* tetragonal AlZn2Pt8Ir (P4/mmm, No. 123), (113) face: r2SCAN meta-GGA (remark: on (113), with the saddle 0.03 eV below the gas) barrier to splitting gaseous H2O in r2SCAN 0.00 eV